Computed values

[DFT-HSE06] rubidium ruthenium osmium oxide Rb2RuOs3O12 (R-3m): calculated band gap E_g = 0.39 eV